Relaxed structures from a DFT study of a Si vacancy near the interface of SiO2 on 4H-SiC(1-100)

They can include metastable forms and reference structures, such as a clean host or a free molecule. Learned potentials proposed many of the starting structures, and made any amorphous part.

A periodic cell (C160H8O138Si223, charge -1, net moment 3 μB), relaxed in HSE06:
529
Lattice="12.3112 10.0772 0 -12.3112 10.0772 0 -0.1149 0.7693 25.09" pbc="T T T"
Si -4.683 5.167 0.2
Si 4.532 5.28 0.186
C -4.542 7.072 0.209
C 7.769 7.072 0.21
C -7.699 7.193 0.166
C 4.613 7.194 0.165
H -9.27 10.029 0.188
H 3.03 10.026 0.177
Si -4.683 15.245 0.2
Si 4.531 15.356 0.186
Si 1.484 5.294 0.329
C 1.495 7.184 0.251
Si 1.482 15.372 0.329
C 1.495 17.262 0.252
Si -1.559 5.145 0.371
C -1.564 7.037 0.38
Si -1.56 15.223 0.371
C -1.565 17.115 0.38
Si 3.031 2.785 1.134
C -3.156 4.541 1.142
Si -9.25 7.762 1.144
Si -6.14 7.77 1.067
Si 3.063 7.763 1.143
Si 6.172 7.772 1.068
Si 3.031 12.863 1.132
C -3.156 14.618 1.142
C -6.232 14.654 1.061
C 6.078 14.654 1.061
Si -0.012 2.648 1.173
Si -3.122 2.695 1.242
C -0.005 4.535 1.186
C 3.039 4.678 1.194
Si -3.092 7.756 1.213
Si -0.026 7.759 1.197
Si 9.218 7.758 1.215
C -9.263 9.63 1.211
C -0.073 9.638 1.209
C 3.045 9.631 1.201
C -6.138 9.654 1.175
C -3.115 9.652 1.197
C 6.174 9.655 1.171
C 9.197 9.653 1.194
Si -0.012 12.726 1.173
Si -6.21 12.769 1.152
Si -3.122 12.774 1.242
Si 6.101 12.767 1.151
C -0.007 14.613 1.187
C 3.037 14.756 1.193
Si -0.027 17.838 1.198
C -0.07 19.716 1.207
C 1.534 2.087 2.04
Si -7.714 10.28 2.034
Si 4.594 10.28 2.027
C -7.756 12.178 2.012
C 1.533 12.164 2.039
C 4.553 12.18 2.007
C -1.562 2.081 2.08
Si -10.808 10.271 2.056
Si -4.642 10.266 2.104
Si -1.584 10.263 2.11
Si 1.505 10.271 2.054
Si 7.67 10.267 2.105
Si 10.728 10.263 2.111
C -4.674 12.162 2.078
C -1.564 12.157 2.082
C 7.637 12.164 2.076
Si -6.197 5.216 2.885
Si -3.128 5.21 2.928
Si 6.114 5.219 2.885
C -6.159 7.116 2.861
C 3.059 7.138 2.926
C 6.154 7.117 2.862
Si -3.128 15.291 2.928
C 3.057 17.216 2.927
Si -0.024 5.2 2.959
Si 3.05 5.252 2.958
C -3.099 7.107 2.959
C -0.021 7.101 2.952
Si -0.026 15.279 2.96
Si 3.048 15.329 2.958
C -3.101 17.185 2.96
C -0.024 17.179 2.953
Si -1.568 2.701 3.843
Si 1.515 2.706 3.824
C -4.665 4.595 3.807
C -1.578 4.591 3.821
C 1.516 4.596 3.848
C 4.59 4.597 3.809
Si -4.644 7.733 3.821
Si -1.559 7.731 3.845
Si 1.519 7.747 3.832
Si 7.667 7.74 3.826
Si -7.705 7.752 3.79
Si 4.609 7.757 3.793
C -10.809 9.635 3.83
C -7.712 9.641 3.811
C 1.503 9.635 3.828
C 4.595 9.644 3.796
Si -7.737 12.786 3.804
Si -4.657 12.784 3.837
Si -1.566 12.78 3.842
Si 1.518 12.784 3.823
Si 4.575 12.785 3.802
Si 7.654 12.782 3.839
C -4.664 14.67 3.808
C -1.581 14.665 3.821
C 1.514 14.674 3.848
C 4.587 14.678 3.808
Si 1.514 17.825 3.833
C -4.639 9.622 3.855
C -1.572 9.62 3.861
C 7.671 9.625 3.851
C 10.738 9.624 3.857
Si -1.563 17.814 3.851
Si -0.034 0.183 4.733
C -0.026 2.082 4.714
Si -9.261 10.261 4.705
Si -6.184 10.263 4.714
Si -3.105 10.258 4.74
Si -0.027 10.261 4.728
Si 3.055 10.26 4.705
Si 6.134 10.269 4.717
C -9.264 12.157 4.703
C -6.196 12.156 4.693
C -3.108 12.155 4.72
C -0.027 12.158 4.713
C 3.046 12.158 4.701
C 6.111 12.16 4.685
C 9.204 12.158 4.714
Si 9.189 10.264 4.758
Si -4.651 5.219 5.594
Si -1.571 5.226 5.6
Si 1.509 5.227 5.622
Si 4.59 5.226 5.586
C -7.713 7.126 5.574
C -4.642 7.115 5.593
C -1.561 7.117 5.613
C 1.514 7.12 5.612
C 4.597 7.113 5.573
C 7.67 7.113 5.594
Si -4.651 15.306 5.591
Si -1.573 15.302 5.601
Si 1.506 15.304 5.622
Si 4.589 15.305 5.586
C -1.562 17.182 5.614
C 1.512 17.198 5.613
C 5.998 9.582 6.405
Si -0.035 2.705 6.487
C -3.097 4.598 6.478
C -0.039 4.597 6.498
C 3.054 4.593 6.496
Si -6.177 7.741 6.475
Si -3.102 7.74 6.492
Si -0.028 7.743 6.504
Si 3.065 7.746 6.482
Si 6.144 7.755 6.48
Si 9.199 7.755 6.502
C -9.259 9.631 6.481
C -6.178 9.63 6.482
C -3.098 9.629 6.506
C -0.034 9.63 6.499
C 3.034 9.633 6.483
C 9.332 9.586 6.451
Si -9.268 12.781 6.473
Si -6.186 12.781 6.46
Si -3.102 12.782 6.493
Si -0.035 12.783 6.486
Si 3.043 12.781 6.473
Si 6.125 12.762 6.458
Si 9.21 12.764 6.493
C -6.19 14.666 6.465
C -3.106 14.668 6.482
C -0.042 14.671 6.499
C 3.051 14.674 6.495
C 6.113 14.672 6.46
Si -0.035 17.823 6.505
Si 3.059 17.82 6.484
C -0.019 19.71 6.505
C -7.721 12.153 7.325
C 4.581 12.157 7.325
C 7.662 12.304 7.345
C -1.554 2.09 7.398
C 1.5 2.079 7.357
Si -10.801 10.262 7.376
Si -7.719 10.259 7.354
Si -4.639 10.262 7.37
Si -1.561 10.265 7.395
Si 1.503 10.262 7.374
Si 4.596 10.265 7.357
Si 10.74 10.27 7.406
C -4.647 12.154 7.351
C -1.562 12.163 7.395
C 1.494 12.156 7.356
C -6.166 7.114 8.243
C 6.146 7.112 8.243
Si -6.187 15.304 8.231
Si 6.126 15.294 8.23
Si -3.105 5.221 8.259
Si -0.051 5.225 8.28
Si 3.055 5.224 8.28
C -3.099 7.119 8.267
C -0.037 7.118 8.287
C 3.064 7.117 8.269
Si -3.102 15.306 8.261
Si -0.051 15.304 8.28
Si 3.055 15.299 8.28
C -3.097 17.19 8.269
C -0.037 17.195 8.289
C 3.062 17.194 8.269
Si 1.487 2.697 9.123
C -4.654 4.597 9.1
C 1.49 4.588 9.146
Si -7.688 7.729 9.138
Si -4.635 7.745 9.148
Si 1.516 7.743 9.149
Si 4.628 7.736 9.136
Si 7.68 7.755 9.137
C -7.713 9.614 9.119
C -4.629 9.631 9.141
C 4.593 9.616 9.119
Si -7.717 12.782 9.075
Si -4.647 12.785 9.116
Si 1.488 12.774 9.122
Si 4.596 12.781 9.072
Si 7.665 12.763 9.114
C -4.654 14.668 9.093
C 1.489 14.665 9.146
Si 1.513 17.82 9.15
Si -1.561 2.712 9.181
C -1.583 4.606 9.21
C 4.609 4.592 9.163
Si -1.581 7.746 9.18
C -10.805 9.629 9.156
C -1.554 9.636 9.174
C 1.5 9.629 9.154
C 10.768 9.638 9.181
Si -1.559 12.79 9.182
C -1.583 14.679 9.209
C 4.608 14.671 9.164
Si -1.583 17.829 9.18
C 7.692 9.585 9.279
C -9.257 12.122 9.905
C 3.052 12.123 9.904
Si -9.249 10.225 10.003
Si 3.063 10.226 10.001
Si -6.181 10.263 9.985
Si -3.093 10.273 10.04
Si 6.137 10.269 9.963
Si 9.221 10.277 10.032
C -6.201 12.145 9.95
C 6.106 12.148 9.952
C -3.115 12.155 10.014
C 9.202 12.159 10.019
C -0.012 2.098 10.104
Si -0.022 10.269 10.08
C -0.015 12.173 10.103
Si -0.021 20.347 10.083
Si -4.662 5.233 10.838
Si -4.661 15.311 10.837
Si 1.481 5.235 10.91
C -7.644 7.113 10.925
C -4.63 7.135 10.934
C 1.518 7.125 10.927
C 4.667 7.114 10.923
C 7.682 7.123 10.934
Si 1.481 15.312 10.91
C 1.518 17.202 10.928
Si 4.65 5.222 10.971
Si -1.597 5.255 11.013
C -1.601 7.15 10.989
Si -1.596 15.335 11.012
Si 4.65 15.295 10.971
C -1.6 17.227 10.989
Si -9.275 12.776 11.599
Si 3.036 12.775 11.598
C 3.034 4.586 11.732
Si -6.243 12.752 11.699
Si 6.069 12.75 11.697
C 3.033 14.664 11.733
C -3.192 4.565 11.78
Si 3.113 7.696 11.764
Si -6.135 7.805 11.823
Si -0.03 7.76 11.802
Si 6.18 7.811 11.818
C -9.233 9.567 11.787
C 3.074 9.568 11.786
C -6.171 9.679 11.752
C -3.089 9.697 11.831
C 6.133 9.683 11.752
C 9.234 9.7 11.841
Si -3.101 12.762 11.783
Si 9.211 12.762 11.783
C -6.104 14.622 11.845
C -3.191 14.639 11.776
C 6.207 14.626 11.847
Si -0.032 17.839 11.803
Si 3.111 17.771 11.765
Si -0.013 2.751 11.916
C -0.046 4.648 11.922
Si -3.138 7.82 11.866
C -0.019 9.624 11.88
Si -0.013 12.828 11.915
C -0.047 14.724 11.921
Si -3.139 17.902 11.864
C -0.014 19.703 11.884
C 1.616 2.051 12.644
Si -7.718 10.28 12.639
Si 4.593 10.28 12.639
C 1.615 12.128 12.643
C -7.796 12.169 12.579
C -4.708 12.199 12.624
C 4.514 12.171 12.579
C 7.604 12.2 12.624
C -1.573 2.09 12.709
Si -10.738 10.222 12.681
Si 1.572 10.222 12.678
Si -4.662 10.334 12.658
Si 7.65 10.333 12.652
C -1.575 12.163 12.705
Si -1.548 10.293 12.783
Si 10.764 10.294 12.79
O -3.618 4.944 13.133
O -3.616 15.015 13.13
O 3.278 6.923 13.218
O 3.28 16.999 13.219
O -0.078 7.1 13.304
O -0.076 17.177 13.304
Si 2.985 5.334 13.433
Si 2.985 15.41 13.433
O -5.926 7.51 13.454
O 6.385 7.509 13.452
O -3.34 7.571 13.498
Si -5.158 14.522 13.501
Si 7.153 14.52 13.503
O -3.34 17.646 13.499
Si 0.081 5.505 13.605
Si 0.08 15.583 13.605
H -1.638 2.483 13.732
H -1.644 12.555 13.728
O 2.123 2.526 13.926
O 2.12 12.603 13.925
O -4.997 12.912 13.863
O 7.315 12.911 13.864
H -7.675 9.832 14.045
H 4.618 9.836 14.048
Si -8.55 12.858 14.108
Si 3.76 12.857 14.107
O 1.562 5.248 14.18
O -10.571 9.721 14.216
O -4.701 9.732 14.175
O 1.727 9.721 14.213
O 7.609 9.733 14.173
O 1.561 15.325 14.18
O 3.996 4.405 14.312
Si -4.654 8.106 14.322
Si 7.657 8.108 14.318
O 3.994 14.481 14.313
O -1.489 9.837 14.361
O 10.836 9.845 14.371
O -5.682 5.118 14.84
O -0.915 5.093 14.809
O -5.68 15.193 14.84
O -0.917 15.169 14.807
O -8.118 12.169 15.478
O 4.189 12.168 15.479
O 2.795 7.748 15.742
Si 1.766 9.008 15.656
O 2.802 17.826 15.744
Si 1.772 19.085 15.658
O -4.652 7.835 15.917
O 7.66 7.836 15.916
Si -1.121 9.422 15.886
Si -1.116 19.5 15.893
O 0.241 8.538 15.959
O 0.248 18.616 15.963
Si -0.961 4.684 16.371
Si -0.965 14.764 16.369
Si -6.2 15.242 16.362
Si 6.112 15.239 16.363
O -1.277 3.099 16.457
O -7.226 6.414 16.46
O 5.08 6.414 16.453
O -1.283 13.179 16.457
O -2.349 8.687 16.606
O -2.345 18.762 16.607
O -10.011 10.103 16.744
O 2.293 10.102 16.742
Si -8.315 7.532 16.829
Si 3.992 7.532 16.825
O -0.796 10.704 16.796
O 11.519 10.699 16.812
Si -8.105 12.92 16.91
Si 4.203 12.92 16.909
O -6.82 13.87 16.95
O 5.489 13.868 16.951
O 2.964 3.855 17.112
O 0.462 4.928 17.143
O -2.169 5.448 17.105
O -7.673 9.027 17.088
O 4.632 9.028 17.083
O 2.962 13.935 17.11
O 0.458 15.007 17.142
O -2.173 15.527 17.102
O -4.873 5.264 17.229
Si -3.801 8.358 17.23
Si 8.511 8.36 17.228
O -4.877 15.348 17.232
Si -0.606 2.039 17.477
Si -0.609 12.117 17.471
O 0.942 2.426 17.723
Si -8.704 10.153 17.71
Si 3.601 10.153 17.707
O 0.939 12.504 17.717
Si 1.54 3.926 17.847
Si 1.538 14.005 17.844
O -8.111 11.649 17.919
O 4.193 11.649 17.918
Si -3.512 5.532 18.001
O -4.527 9.64 17.967
O 7.786 9.641 17.966
Si -3.514 15.613 18
O 3.264 7.115 18.215
O 3.266 17.193 18.218
O -3.639 7.141 18.324
O -3.639 17.221 18.325
O -1.271 2.156 18.936
O -1.271 12.224 18.932
O -3.444 4.371 19.147
O -3.446 14.448 19.145
O -9.105 9.607 19.183
O 3.202 9.606 19.18
O 1.811 4.334 19.384
O 1.808 14.411 19.381
Si -4.299 10.209 19.503
Si 8.013 10.209 19.503
Si -8.971 8.03 19.554
Si 3.34 8.029 19.551
O -2.73 9.798 19.643
O 9.582 9.8 19.643
O -4.431 11.87 19.783
O 7.881 11.87 19.785
O -7.498 7.78 20.155
O 4.814 7.78 20.151
Si -3.766 13.338 20.313
Si 8.545 13.336 20.315
O -0.612 8.183 20.363
O -0.612 18.262 20.364
Si -1.037 2.181 20.537
O 2.083 7.636 20.458
O -5.308 9.323 20.47
O 7.004 9.322 20.469
Si -1.037 12.256 20.533
O 2.082 17.715 20.46
Si -1.642 9.39 20.762
Si -1.642 19.469 20.762
Si 1.207 4.353 20.881
Si 1.205 14.431 20.878
O 0.187 3.107 21.023
O 0.186 13.184 21.018
O -2.416 2.811 21.091
O 0.404 5.759 21.056
Si 0.619 7.366 21.074
Si -6.208 8.078 21.075
Si 6.102 8.077 21.073
O -0.788 10.741 21.055
O 11.524 10.742 21.055
O -2.416 12.887 21.087
O 0.403 15.837 21.054
Si 0.618 17.444 21.075
O -5.384 6.688 21.254
O 6.926 6.687 21.253
O -4.537 14.271 21.433
O 7.773 14.271 21.433
O 2.431 4.155 21.956
O -2.629 8.978 21.963
O 9.682 8.979 21.963
O 2.428 14.234 21.955
Si -4.518 5.656 22.172
Si -4.518 15.734 22.171
O -3.078 6.433 22.356
O -3.079 16.512 22.355
O -6.829 8.36 22.532
O 5.48 8.357 22.53
O 0.637 7.908 22.581
O 0.637 17.984 22.582
Si -2.936 7.891 23.084
O -9.373 8.982 23.139
O 2.938 8.984 23.139
Si -2.937 17.971 23.085
Si 2.741 4.515 23.506
Si 2.738 14.594 23.505
Si -7.836 8.938 23.632
Si 4.477 8.938 23.631
O -4.996 5.474 23.722
Si 1.41 8.799 23.664
O -11.547 10.306 23.701
O 0.762 10.305 23.702
O -4.996 15.551 23.722
Si 1.409 18.876 23.665
O 4.091 5.423 23.766
O -7.338 10.499 23.757
O 4.976 10.498 23.752
O 4.088 15.502 23.765
O 1.458 5.426 23.92
O -4.307 8.237 23.925
O 8.002 8.237 23.924
O -1.818 10.948 23.914
O 10.496 10.95 23.913
O -4.661 10.979 23.882
O 7.653 10.981 23.878
O 1.455 15.505 23.919
H -1.623 5.504 24.048
H -1.625 15.579 24.049
O -1.663 8.112 24.064
O -1.664 18.191 24.065
Si -0.327 1.039 24.585
O 2.859 3.268 24.576
Si -0.33 11.115 24.586
Si -6.134 11.196 24.576
Si 6.179 11.197 24.573
Si -3.24 11.285 24.625
Si 9.074 11.286 24.624
O 2.855 13.347 24.574
O -0.089 2.655 24.783
O -0.093 12.731 24.784
O -6.347 12.803 24.764
O 5.964 12.804 24.76
O -3.229 12.905 24.832
O 9.085 12.906 24.83
